Calculated properties

According to scalar-relativistic PBE0, the isolated neutral Cd–Hf diatomic system (pair energy minus the sum of the isolated-atom energies, lowest state found) (remark: not checked against measurements; lacks spin-orbit coupling, which matters here) has an interaction potential at an internuclear distance of 1.8 Å of 10.24 eV, an interaction potential at an internuclear distance of 2 Å of 4.895 eV, an interaction potential at an internuclear distance of 2.2 Å of 2.088 eV, an interaction potential at an internuclear distance of 2.4 Å of 0.699 eV, an interaction potential at an internuclear distance of 2.6 Å of 0.056 eV and an interaction potential at an internuclear distance of 2.8 Å of -0.204 eV.
At the scalar-relativistic MP2 level, an isolated pair of neutral C and Ne atoms (lowest electronic state found, relative to the separate atoms) (remark: not checked against measurements) shows an interaction potential at an internuclear distance of 0.3 Å of 670.1 eV, an interaction potential at an internuclear distance of 0.35 Å of 477.7 eV, an interaction potential at an internuclear distance of 0.4 Å of 342.1 eV, an interaction potential at an internuclear distance of 0.45 Å of 246.1 eV, an interaction potential at an internuclear distance of 0.5 Å of 178.4 eV and an interaction potential at an internuclear distance of 0.6 Å of 96.55 eV.
According to scalar-relativistic ωB97M-V, the isolated neutral Ar–Kr diatomic system (pair energy minus the sum of the isolated-atom energies, lowest state found) (remark: the same calculation in r2SCAN missed its lab check on noble gases' repulsion below 80 eV) has an interaction potential at an internuclear distance of 1.1 Å of 94.57 eV, an interaction potential at an internuclear distance of 1.2 Å of 65.95 eV, an interaction potential at an internuclear distance of 1.3 Å of 47.83 eV, an interaction potential at an internuclear distance of 1.4 Å of 36.41 eV, an interaction potential at an internuclear distance of 1.5 Å of 27.57 eV and an interaction potential at an internuclear distance of 1.6 Å of 20.75 eV.
At the scalar-relativistic MP2 level, the isolated neutral Ti–Pd diatomic system (pair energy minus the sum of the isolated-atom energies, lowest state found) (remark: not checked against measurements; less sure, as one determinant describes the pair poorly) shows an interaction potential at an internuclear distance of 2 Å of -1.660 eV.
According to scalar-relativistic MP2, the isolated neutral Cd–Cs diatomic system (pair energy minus the sum of the isolated-atom energies, lowest state found) (remark: not checked against measurements) has an interaction potential at an internuclear distance of 1.6 Å of 29.31 eV, an interaction potential at an internuclear distance of 1.8 Å of 15.33 eV, an interaction potential at an internuclear distance of 2 Å of 8.493 eV, an interaction potential at an internuclear distance of 2.2 Å of 4.954 eV, an interaction potential at an internuclear distance of 2.4 Å of 3.007 eV and an interaction potential at an internuclear distance of 2.6 Å of 1.866 eV.
According to scalar-relativistic MP2, the isolated neutral H–In diatomic system (pair energy minus the sum of the isolated-atom energies, lowest state found) (remark: not checked against measurements) has an interaction potential at an internuclear distance of 0.6 Å of 64.40 eV, an interaction potential at an internuclear distance of 0.7 Å of 38.66 eV, an interaction potential at an internuclear distance of 0.8 Å of 23.78 eV, an interaction potential at an internuclear distance of 0.9 Å of 14.45 eV, an interaction potential at an internuclear distance of 1 Å of 8.378 eV and an interaction potential at an internuclear distance of 1.1 Å of 4.360 eV.
According to scalar-relativistic CCSD(T), the isolated neutral Ge–Hg diatomic system (pair energy minus the sum of the isolated-atom energies, lowest state found) (remark: not checked against measurements) has an interaction potential at an internuclear distance of 0.9 Å of 342.0 eV, an interaction potential at an internuclear distance of 1 Å of 215.8 eV, an interaction potential at an internuclear distance of 1.1 Å of 135.3 eV, an interaction potential at an internuclear distance of 1.2 Å of 85.34 eV, an interaction potential at an internuclear distance of 1.3 Å of 54.25 eV and an interaction potential at an internuclear distance of 1.4 Å of 34.66 eV.
According to scalar-relativistic LDA, an isolated pair of neutral V and Pt atoms (lowest electronic state found, relative to the separate atoms) (remark: not checked against measurements; lacks spin-orbit coupling, which matters here) has an interaction potential at an internuclear distance of 1 Å of 139.2 eV, an interaction potential at an internuclear distance of 1.1 Å of 82.92 eV, an interaction potential at an internuclear distance of 1.2 Å of 48.24 eV, an interaction potential at an internuclear distance of 1.3 Å of 26.70 eV, an interaction potential at an internuclear distance of 1.4 Å of 13.40 eV and an interaction potential at an internuclear distance of 1.5 Å of 5.273 eV.
According to scalar-relativistic Hartree-Fock, the isolated neutral I–Os diatomic system (pair energy minus the sum of the isolated-atom energies, lowest state found) (remark: not checked against measurements) has an interaction potential at an internuclear distance of 0.4 Å of 8623.9 eV, an interaction potential at an internuclear distance of 0.45 Å of 5991.2 eV, an interaction potential at an internuclear distance of 0.5 Å of 4309.4 eV, an interaction potential at an internuclear distance of 0.6 Å of 2396.5 eV, an interaction potential at an internuclear distance of 0.7 Å of 1386.6 eV and an interaction potential at an internuclear distance of 0.8 Å of 826.9 eV.
At the scalar-relativistic PBE0 level, the isolated neutral Ti–Co diatomic system (pair energy minus the sum of the isolated-atom energies, lowest state found) (remark: not checked against measurements) shows an interaction potential at an internuclear distance of 0.5 Å of 1063.9 eV, an interaction potential at an internuclear distance of 0.6 Å of 535.4 eV, an interaction potential at an internuclear distance of 0.7 Å of 283.7 eV, an interaction potential at an internuclear distance of 0.8 Å of 158.6 eV, an interaction potential at an internuclear distance of 0.9 Å of 91.55 eV and an interaction potential at an internuclear distance of 1 Å of 52.69 eV.
According to scalar-relativistic LDA, the isolated neutral Mo–Mo diatomic system (pair energy minus the sum of the isolated-atom energies, lowest state found) (remark: not checked against measurements) has an interaction potential at an internuclear distance of 0.7 Å of 853.4 eV, an interaction potential at an internuclear distance of 0.8 Å of 508.8 eV, an interaction potential at an internuclear distance of 0.9 Å of 297.6 eV, an interaction potential at an internuclear distance of 1 Å of 173.2 eV, an interaction potential at an internuclear distance of 1.1 Å of 100.1 eV and an interaction potential at an internuclear distance of 1.2 Å of 56.42 eV.
According to scalar-relativistic Hartree-Fock, the isolated neutral Hg–Pb diatomic system (pair energy minus the sum of the isolated-atom energies, lowest state found) (remark: not checked against measurements) has an interaction potential at an internuclear distance of 1 Å of 421.5 eV and an interaction potential at an internuclear distance of 1.1 Å of 273.8 eV.
At the scalar-relativistic Hartree-Fock level, the isolated neutral Te–Cs diatomic system (pair energy minus the sum of the isolated-atom energies, lowest state found) (remark: not checked against measurements) shows an interaction potential at an internuclear distance of 1.4 Å of 82.85 eV, an interaction potential at an internuclear distance of 1.5 Å of 59.40 eV, an interaction potential at an internuclear distance of 1.6 Å of 42.61 eV, an interaction potential at an internuclear distance of 1.8 Å of 22.18 eV, an interaction potential at an internuclear distance of 2 Å of 11.75 eV and an interaction potential at an internuclear distance of 2.2 Å of 5.817 eV.
According to scalar-relativistic r2SCAN, the isolated neutral Li–Mo diatomic system (pair energy minus the sum of the isolated-atom energies, lowest state found) (remark: not checked against measurements) has an interaction potential at an internuclear distance of 0.8 Å of 67.19 eV, an interaction potential at an internuclear distance of 0.9 Å of 43.08 eV, an interaction potential at an internuclear distance of 1 Å of 27.85 eV, an interaction potential at an internuclear distance of 1.1 Å of 18.29 eV, an interaction potential at an internuclear distance of 1.2 Å of 12.23 eV and an interaction potential at an internuclear distance of 1.3 Å of 8.546 eV.
According to scalar-relativistic CCSD(T), the isolated neutral Zn–Sr diatomic system (pair energy minus the sum of the isolated-atom energies, lowest state found) (remark: not checked against measurements; less sure, as one determinant describes the pair poorly) has an interaction potential at an internuclear distance of 1.3 Å of 39.04 eV, an interaction potential at an internuclear distance of 1.4 Å of 27.34 eV, an interaction potential at an internuclear distance of 1.5 Å of 19.63 eV and an interaction potential at an internuclear distance of 1.6 Å of 14.50 eV.
According to scalar-relativistic ωB97M-V, an isolated pair of neutral Mn and Tl atoms (lowest electronic state found, relative to the separate atoms) (remark: not checked against measurements; lacks spin-orbit coupling, which matters here) has an interaction potential at an internuclear distance of 1.6 Å of 17.02 eV, an interaction potential at an internuclear distance of 1.8 Å of 7.607 eV, an interaction potential at an internuclear distance of 2 Å of 3.334 eV, an interaction potential at an internuclear distance of 2.2 Å of 1.219 eV, an interaction potential at an internuclear distance of 2.4 Å of 0.244 eV and an interaction potential at an internuclear distance of 2.6 Å of -0.174 eV.
At the scalar-relativistic LDA level, the isolated neutral Al–Rb diatomic system (pair energy minus the sum of the isolated-atom energies, lowest state found) (remark: not checked against measurements) shows an interaction potential at an internuclear distance of 1.8 Å of 5.955 eV, an interaction potential at an internuclear distance of 2 Å of 2.998 eV, an interaction potential at an internuclear distance of 2.2 Å of 1.373 eV, an interaction potential at an internuclear distance of 2.4 Å of 0.454 eV, an interaction potential at an internuclear distance of 2.6 Å of -0.043 eV and an interaction potential at an internuclear distance of 2.8 Å of -0.365 eV.
At the scalar-relativistic r2SCAN level, an isolated pair of neutral O and Sr atoms (lowest electronic state found, relative to the separate atoms) (remark: not checked against measurements) shows an interaction potential at an internuclear distance of 1 Å of 41.93 eV, an interaction potential at an internuclear distance of 1.1 Å of 23.61 eV, an interaction potential at an internuclear distance of 1.2 Å of 12.71 eV, an interaction potential at an internuclear distance of 1.3 Å of 5.961 eV, an interaction potential at an internuclear distance of 1.4 Å of 1.605 eV and an interaction potential at an internuclear distance of 1.5 Å of -1.244 eV.
At the scalar-relativistic r2SCAN level, the isolated neutral H–Hg diatomic system (pair energy minus the sum of the isolated-atom energies, lowest state found) (remark: not checked against measurements) shows an interaction potential at an internuclear distance of 0.3 Å of 538.4 eV, an interaction potential at an internuclear distance of 0.35 Å of 372.6 eV, an interaction potential at an internuclear distance of 0.4 Å of 264.4 eV, an interaction potential at an internuclear distance of 0.45 Å of 190.9 eV, an interaction potential at an internuclear distance of 0.5 Å of 139.9 eV and an interaction potential at an internuclear distance of 0.6 Å of 77.89 eV.
At the scalar-relativistic Hartree-Fock level, an isolated pair of neutral Fe and Re atoms (lowest electronic state found, relative to the separate atoms) (remark: not checked against measurements) shows an interaction potential at an internuclear distance of 0.3 Å of 10664.8 eV, an interaction potential at an internuclear distance of 0.35 Å of 7063.5 eV, an interaction potential at an internuclear distance of 0.4 Å of 4774.0 eV, an interaction potential at an internuclear distance of 0.45 Å of 3325.7 eV, an interaction potential at an internuclear distance of 0.5 Å of 2382.7 eV and an interaction potential at an internuclear distance of 0.6 Å of 1286.4 eV.
According to scalar-relativistic r2SCAN, an isolated pair of neutral Rh and Cd atoms (lowest electronic state found, relative to the separate atoms) (remark: not checked against measurements) has an interaction potential at an internuclear distance of 1.4 Å of 41.67 eV, an interaction potential at an internuclear distance of 1.5 Å of 26.95 eV, an interaction potential at an internuclear distance of 1.6 Å of 17.18 eV, an interaction potential at an internuclear distance of 1.8 Å of 6.517 eV, an interaction potential at an internuclear distance of 2 Å of 1.813 eV and an interaction potential at an internuclear distance of 2.2 Å of -0.118 eV.
At the scalar-relativistic r2SCAN level, the isolated neutral Sb–Xe diatomic system (pair energy minus the sum of the isolated-atom energies, lowest state found) (remark: not checked against measurements) shows an interaction potential at an internuclear distance of 1.4 Å of 72.37 eV, an interaction potential at an internuclear distance of 1.5 Å of 51.47 eV, an interaction potential at an internuclear distance of 1.6 Å of 36.67 eV, an interaction potential at an internuclear distance of 1.8 Å of 18.57 eV, an interaction potential at an internuclear distance of 2 Å of 9.421 eV and an interaction potential at an internuclear distance of 2.2 Å of 4.912 eV.
At the scalar-relativistic MP2 level, the isolated neutral W–Pb diatomic system (pair energy minus the sum of the isolated-atom energies, lowest state found) (remark: not checked against measurements; lacks spin-orbit coupling, which matters here) shows an interaction potential at an internuclear distance of 2.2 Å of -0.496 eV, an interaction potential at an internuclear distance of 2.4 Å of -1.236 eV and an interaction potential at an internuclear distance of 2.6 Å of -1.658 eV.
According to scalar-relativistic r2SCAN, the isolated neutral Re–Bi diatomic system (pair energy minus the sum of the isolated-atom energies, lowest state found) (remark: not checked against measurements) has an interaction potential at an internuclear distance of 1 Å of 367.8 eV and an interaction potential at an internuclear distance of 1.1 Å of 236.9 eV.
According to scalar-relativistic r2SCAN, the isolated neutral H–Ar diatomic system (pair energy minus the sum of the isolated-atom energies, lowest state found) (remark: not checked against measurements) has an interaction potential at an internuclear distance of 1.2 Å of 3.548 eV, an interaction potential at an internuclear distance of 1.3 Å of 2.649 eV, an interaction potential at an internuclear distance of 1.4 Å of 1.979 eV, an interaction potential at an internuclear distance of 1.5 Å of 1.472 eV, an interaction potential at an internuclear distance of 1.6 Å of 1.089 eV and an interaction potential at an internuclear distance of 1.8 Å of 0.587 eV.
According to scalar-relativistic r2SCAN, the isolated neutral Sc–Ba diatomic system (pair energy minus the sum of the isolated-atom energies, lowest state found) (remark: not checked against measurements) has an interaction potential at an internuclear distance of 0.25 Å of 11690.8 eV, an interaction potential at an internuclear distance of 0.3 Å of 7513.2 eV, an interaction potential at an internuclear distance of 0.35 Å of 5077.2 eV, an interaction potential at an internuclear distance of 0.4 Å of 3579.9 eV, an interaction potential at an internuclear distance of 0.45 Å of 2613.3 eV and an interaction potential at an internuclear distance of 0.5 Å of 1926.8 eV.
At the scalar-relativistic ωB97M-V level, the isolated neutral Cl–Nb diatomic system (pair energy minus the sum of the isolated-atom energies, lowest state found) (remark: not checked against measurements) shows an interaction potential at an internuclear distance of 1.2 Å of 49.53 eV, an interaction potential at an internuclear distance of 1.3 Å of 30.96 eV, an interaction potential at an internuclear distance of 1.4 Å of 18.77 eV, an interaction potential at an internuclear distance of 1.5 Å of 10.61 eV, an interaction potential at an internuclear distance of 1.6 Å of 5.116 eV and an interaction potential at an internuclear distance of 1.8 Å of -0.938 eV.
According to scalar-relativistic ωB97M-V, the isolated neutral H–Xe diatomic system (pair energy minus the sum of the isolated-atom energies, lowest state found) (remark: not checked against measurements) has an interaction potential at an internuclear distance of 0.6 Å of 86.13 eV, an interaction potential at an internuclear distance of 0.7 Å of 54.90 eV, an interaction potential at an internuclear distance of 0.8 Å of 35.44 eV, an interaction potential at an internuclear distance of 0.9 Å of 23.17 eV, an interaction potential at an internuclear distance of 1 Å of 15.47 eV and an interaction potential at an internuclear distance of 1.1 Å of 10.68 eV.
According to scalar-relativistic r2SCAN, the isolated neutral Nb–Ru diatomic system (pair energy minus the sum of the isolated-atom energies, lowest state found) (remark: not checked against measurements) has an interaction potential at an internuclear distance of 1.3 Å of 33.45 eV, an interaction potential at an internuclear distance of 1.4 Å of 17.04 eV, an interaction potential at an internuclear distance of 1.5 Å of 7.080 eV, an interaction potential at an internuclear distance of 1.6 Å of 1.162 eV, an interaction potential at an internuclear distance of 1.8 Å of -3.813 eV and an interaction potential at an internuclear distance of 2 Å of -4.566 eV.
According to scalar-relativistic Hartree-Fock, an isolated pair of neutral Xe atoms (lowest electronic state found, relative to the separate atoms) (remark: the same calculation in r2SCAN missed its lab check on noble gases' repulsion below 80 eV) has an interaction potential at an internuclear distance of 3.75 Å of 0.160 eV and an interaction potential at an internuclear distance of 4 Å of 0.076 eV.
According to scalar-relativistic r2SCAN, the isolated neutral Y–Tl diatomic system (pair energy minus the sum of the isolated-atom energies, lowest state found) (remark: not checked against measurements) has an interaction potential at an internuclear distance of 0.8 Å of 714.7 eV, an interaction potential at an internuclear distance of 0.9 Å of 439.1 eV and an interaction potential at an internuclear distance of 1 Å of 277.2 eV.
According to scalar-relativistic LDA, the isolated neutral P–Fe diatomic system (pair energy minus the sum of the isolated-atom energies, lowest state found) (remark: not checked against measurements) has an interaction potential at an internuclear distance of 1.8 Å of -3.500 eV and an interaction potential at an internuclear distance of 2 Å of -3.780 eV.